Compound	Case	Functional	Remark	aa component of the electronic dielectric tensor	Electronic dielectric constant ε∞ along b	c-axis electronic dielectric constant
rock-salt (B1) MgO in which 4 Mg are replaced by Sc and 2 Mg are removed, per 16 formula units	lowest arrangement found, stress-free, space group C2/m, pseudocubic axes a ≤ b ≤ c	PBEsol	the same calculation in PBEsol on the r2SCAN+rVV10 structure missed its lab check	3.67	3.67	3.68
PbTiO₃ with the perovskite structure	(111) film at -2% biaxial strain, space group Cm, pseudocubic axes a ≤ b ≤ c	LDA	the same calculation in PBEsol on the r2SCAN+rVV10 structure missed its lab check; functionals give different space groups; one mode may be slightly unstable	7.80	7.80	7.75
perovskite SrTiO₃ with 4 Sr replaced by Ba and 4 Ti by Hf in a supercell of 8 formula units	one quasi-random cell, stress-free, space group Cc, pseudocubic axes a ≤ b ≤ c	PBEsol on r2SCAN+rVV10 geometries	this method missed its lab check	5.18	5.16	5.16
rutile TiO₂/GeO₂ (101) superlattice	2 and 2 cation planes in turn, stress-free, space group P21/c, the ideal rutile cell's axes	PBEsol on r2SCAN+rVV10 geometries	this method missed its lab check	5.56	5.70	6.30
perovskite BaTiO₃ with 6 Ba replaced by La and 6 Ti by Al in a supercell of 8 formula units	one quasi-random cell, stress-free, space group Ama2, pseudocubic axes a ≤ b ≤ c	PBEsol	the same calculation in PBEsol on the r2SCAN+rVV10 structure missed its lab check	5.15	5.12	5.12
perovskite-phase SrTiO₃ with Ba occupying 4 of the Sr sites in 8 formula units	one quasi-random cell, (111) film at -2% biaxial strain, space group Cc, pseudocubic axes a ≤ b ≤ c	PBEsol on r2SCAN+rVV10 geometries	this method missed its lab check; for one orientation of the dopants	6.32	6.32	6.32
(Al, Nb) co-doped BaZrO₃ perovskite (1 Al and 1 Nb on Zr sites per 8 f.u.)	lowest arrangement found, stress-free, space group Pm-3m, pseudocubic axes a ≤ b ≤ c	PBEsol on r2SCAN+rVV10 geometries	this method missed its lab check	5.01	5.01	5.01
perovskite BaZrO3 with 2 N for O and 1 O vacancy in 8 formula units	lowest arrangement found, stress-free, space group Pm, pseudocubic axes a ≤ b ≤ c	PBEsol on r2SCAN+rVV10 geometries	this method missed its lab check	5.08	5.28	5.23
(In, Nb) co-doped CaTiO₃ perovskite (1 In and 1 Nb on Ti sites per 8 f.u.)	lowest arrangement found, stress-free, space group P1, pseudocubic axes a ≤ b ≤ c	PBEsol	the same calculation in PBEsol on the r2SCAN+rVV10 structure missed its lab check	5.72	5.67	5.62
perovskite BaZrO₃ with 1 In substituting for Zr and 1 H interstitial per 8 formula units	lowest arrangement found, stress-free, space group Pm, pseudocubic axes a ≤ b ≤ c	PBEsol on r2SCAN+rVV10 geometries	this method missed its lab check	4.83	4.78	4.87
a (111) superlattice of rock-salt MgO and BeO	1 and 1 cation planes in turn, stress-free, space group R3, pseudocubic axes a ≤ b ≤ c	PBEsol on r2SCAN+rVV10 geometries	this method missed its lab check; the rock-salt cell is probably only metastable; the structure is a saddle, not a minimum	3.39	3.39	3.39
Ca₄Zr₃O₁₀ in the Ruddlesden-Popper structure	(001) film at +2% biaxial strain, space group Pc, the ideal Ruddlesden-Popper cell's axes a ≤ b	PBEsol on r2SCAN+rVV10 geometries	this method missed its lab check; the Ruddlesden-Popper cell can't hold tilts that may lower it	4.45	4.45	4.34